- an isolated pair of neutral Y and Sn atoms, lowest electronic state found, spin-unrestricted: scalar-relativistic r²SCAN net number of unpaired spins at a separation of 0.7 Å 3, net number of unpaired spins at a separation of 0.8 Å 1, net number of unpaired spins at a separation of 0.9 Å 1, net number of unpaired spins at a separation of 1 Å 1, net number of unpaired spins at a separation of 1.1 Å 1, net number of unpaired spins at a separation of 1.2 Å 1
- zincblende SiGe, Si monovacancy, an ordered alloy, charge +1, spin 1/2, about C3v symmetry, nucleus: Si with 4 Ge at 2.40 Å, 4.68 Å from the atom with the most spin, mean of 3 alike: DD-PBE0 on HSE06 geometries (remark: sensitive to the k-mesh; the isotropic part lacks core polarization) Si-29 contact hyperfine constant 2.33 MHz, axial component b of the ²⁹Si hyperfine tensor (A∥ = a + 2b) -0.41 MHz
- the aqueous half-reaction [Cu(H2PO4)(H2O)5]⁺ + e⁻ ⇌ [Cu(H2PO4)(H2O)3] + 2 H2O, ligand, in any protonation state: phosphate: PBE0-D3(BJ)/SMD//B3LYP-D4 with no outer waters and a literature proton hydration energy (remark: the same calculation in ωB97M-V/SMD missed its lab check; the method's mean absolute error on like measurements is 0.38 V) E° vs SHE 0.30 V
- the gas-phase dissociation Ta(NEtMe)⁺ (rearranged) → Ta + NEtMe⁺ (rearranged): ωB97M-V//ωB97X-D3(BJ) (remark: not checked against measurements; a ground state's spin is unsure; an atom's spin-orbit lowering may be too small) ΔE of dissociation at 0 K 2.00 eV
- reaction Ru(C6H6)(chd)(g) + 6 Al(C2H5)3(g) → RuAl6(s) + 2 C6H6(g) + 17/2 C2H4(g) + 19/2 C2H6(g) + 1/2 H2(g), chd: 1,3-cyclohexadiene: ωB97M-V with measured sublimation enthalpies and rev-vdW-DF2's formation energy of the solid (remark: this method missed its lab check) ΔHr at 298 K -2.49 eV
- gas-phase dissociative ionization e⁻ + Sb(SiMe3)3 → Sb(SiMe3)2⁺ + SiMe3 + 2 e⁻: B2GP-PLYP-D3(BJ)//ωB97X-D3(BJ) (remark: not checked against measurements; a ground state's spin is unsure) thermodynamic energy threshold E_thr at 0 K 9.93 eV
- aqueous conversion of [Ga(CHN4)(H2O)5]²⁺ (octahedral, singlet, ligand bound by 1 ring N) to [Ga(CH2N4)(OH)(H2O)4]²⁺ (octahedral, singlet, ligand bound by 1 ring N, protonated at ring N), balanced by liquid water; ligand, in any protonation state: tetrazolate: LC-ωPBE-D3(BJ)/SMD//B3LYP-D4 with no outer waters (remark: not checked against measurements) standard Gibbs energy change at 25 °C -3.3 kJ/mol
- gaseous Cu(acac)(OH2), name: (acetylacetonato)(aqua)copper: r²SCAN-D4//ωB97X-D3(BJ) (remark: not checked against measurements; the double hybrid and the other functionals disagree; a structure keeps a stray imaginary mode) adiabatic ionization potential 6.36 eV
- P in place of one Si atom 2.5 Å below the Si-terminated tetragonal MoSi2(112) surface: rev-vdW-DF2 z(P) − z(top atoms of clean surface) -2.47 Å, Δr(P) relative to the lattice site 0.04 Å, shortest P–Mo distance 2.55 Å, shortest P–Si distance 2.55 Å, Bader net atomic charge Q(P) -0.68 e, maximum host-atom displacement Δr_max 0.17 Å
- zincblende GaSb (#216), F on the Sb site, neutral, F relaxed off the site, like an interstitial beside a vacancy, 1e20 defects/cm³: HSE06 (partly with r²SCAN force constants) + T-matrix and Boltzmann transport (remark: the same calculation in r2SCAN missed its lab check; from a small supercell, whose images affect the defect strongly) lattice contribution to thermal conductivity at 300 K including boundary scattering with Lb = 20 nm 3.04 W m⁻¹ K⁻¹, lattice contribution to thermal conductivity at 300 K including boundary scattering with Lb = 100 nm 5.17 W m⁻¹ K⁻¹, lattice contribution to thermal conductivity at 300 K including boundary scattering with Lb = 1000 nm 8.61 W m⁻¹ K⁻¹
- clean (110) facet of Mo, reaction [C4H7O]* + Mo(cht)(CO)3 → [C4H7O]Mo(cht)(CO)2* + CO (Mo(cht)(CO)3 = tricarbonyl(cycloheptatriene)molybdenum) at a full inhibitor layer of butanal (bound by butanal → C4H7O* + ½ H2; 5.9 per nm²), less one molecule per cell,, 1.54 nm² cell: optB88-vdW//r²SCAN+rVV10 (remark: not checked against measurements; a spectator ligand has slipped on or left its metal) reaction energy with the products still adsorbed, referenced to the separated reactants 0.99 eV, reaction energy to the fully separated products, referenced to the separated reactants 1.21 eV
- Hf₀.₅Zr₀.₅O₂:Yb (Pca2₁, 12.5% cation-site substitution, 3.12% of O sites vacant for charge balance), stress-free, one quasi-random Hf14Zr14Yb4O62 cell, single domain, axis 1 the long one and 3 along the polarization as counted from fluorite: HSE06 (remark: not checked against measurements; functionals disagree widely) piezoelectric modulus e33 -0.39 C/m²
- Nb (#229), mode I cleavage on (100), cut between atomic planes 1.65 Å apart: r2SCAN energy per unit area to pull the two half-crystals rigidly apart by 0.15 Å 0.094 J/m^2, energy per unit area to pull the two half-crystals rigidly apart by 0.3 Å 0.345 J/m^2, energy per unit area to pull the two half-crystals rigidly apart by 0.45 Å 0.697 J/m^2, energy per unit area to pull the two half-crystals rigidly apart by 0.6 Å 1.104 J/m^2, energy per unit area to pull the two half-crystals rigidly apart by 0.8 Å 1.689 J/m^2, energy per unit area to pull the two half-crystals rigidly apart by 1.05 Å 2.403 J/m^2
- gas-phase DEA channel GeF(OH)₂ + e⁻ → GeF(OH) + OH⁻: r²SCAN-D4//ωB97X-D3(BJ) (remark: not checked against measurements) thermodynamic energy threshold E_thr at 0 K 0.48 eV
- uncovered (111) face of rhodium, Si atom (bonded to N and 3 C) of intact adsorbed SiMe3(NMe2), coverage 1.01 per nm²: r²SCAN ΔSCF on r²SCAN+rVV10 geometries (remark: not checked against measurements; the hole is probably overscreened in this small cell) core-level Si 2p3/2 binding-energy shift (relative to Si bonded to N and 3 C in gaseous SiMe3(NMe2), after adding the adsorbate-free surface's work function) 0.31 eV, final-state (screening) part of the Si 2p3/2 shift (relative to Si bonded to N and 3 C in gaseous SiMe3(NMe2), after adding the adsorbate-free surface's work function) -1.77 eV
- aqueous oxidation of the Si-Si bond of SiH-Si under the dimer of a nine-atom cage cut from Si(100) and capped with H (a cluster model of silicon) by HO2⁻, 3 further explicit waters, etchant at 1 mol/L, multistep oxidation: ωB97M-V/C-PCM//B3LYP-D4 (remark: this method missed its lab check; the change with temperature is unreliable) log10(k_Eyring/s⁻¹) per bond at 80 °C with 1 mol/L etchant 5.4
- wurtzite Al₀.₆₇Sc₀.₃₃N(0001) film sandwiched between two Pt(111) electrodes under short-circuit boundary conditions, 8 cation planes thick, ordered alloy with zigzag chains of the rarer cation, fcc Pt strained to fit the film, abrupt single-domain model, with 1/3 N removed and 1/3 O added for each outermost cation at its top interface, polarized toward the top interface: r²SCAN+rVV10 (remark: not checked against measurements) E⊥ in the film (normal to the film plane, negative if opposing P) -1.9 MV/cm
- one Ta atom on free-standing monolayer 1H-WSe2 with O in place of one Se of the upper face, where it lands from below: r²SCAN+rVV10 (remark: this method missed its lab check) signed height from the midplane of the layer, positive above -3.61 Å
- gaseous AlMe(Me-amd), name: (N,N'-dimethylacetamidinato)(methyl)aluminium: ωB97M-V//ωB97X-D3(BJ) Al 3p character of the orbital vacated on vertical ionization 45 %, Al 3s character of the orbital vacated on vertical ionization 27 %, C 2p character of the orbital vacated on vertical ionization 11 %, residual weight of the vertically ionized orbital after projecting out the occupied free-atom shells 6 %, RMS radius of the orbital vacated by vertical ionization 1.9 Å
- substitutional Al on Si sites at the (110) twin boundary of MnP-type NiSi, one solute atom per 0.68 nm²: PBEsol (remark: not checked against measurements; the fracture surfaces are metastable) Rice-Wang change in work of separation per solute atom, solute left in its as-cleaved position (negative if embrittling) 0.28 eV
- WSi₂ (#139), Ag interstitial: PBEsol on r²SCAN geometries (remark: not checked against measurements; may not be converged with the cell's size) solution energy of Ag relative to bulk Ag 6.90 eV
- regular Si-O bond near the interface of orthorhombic Hf0.5Zr0.5O2(100) on amorphous SiO2, 0.6 Å into the amorphous SiO2 from interface 1, total charge 0, reaction: among the atoms of Si-O + H2O, a step that breaks Hf-O, Hf-O and O-H and forms Hf-O and O-H: HSE06 (remark: one path at one site in one model; not checked against measurements) energy of the initial state with respect to the neutral site plus free H₂O -0.87 eV, energy change from the isolated neutral site and gaseous H₂O to the final state 0.60 eV
- low quartz (SiO₂), C–Ge complex (C(Si)–Ge(Si)), charge +1, spin 1/2, about C1 symmetry, nucleus: Ge with 4 O at 1.71 to 1.82 Å, part of the defect, 4.14 Å from the atom with the most spin: r²SCAN on HSE06 geometries ⁷³Ge NQCC (eQV_zz/h) -55.0 MHz, site spin magnetisation (Voronoi-cell integration) 0.000 electrons
- gas-phase reaction WI → W + I: a collision-limit estimate on r²SCAN-D4//PBE0-D3(BJ) (remark: not checked against measurements; a ground state's spin is unsure) log10 k∞ (s⁻¹), upper bound, 200 °C -16.2, log10 k∞ (s⁻¹), upper bound, 300 °C -11.0, log10 k∞ (s⁻¹), upper bound, 400 °C -7.3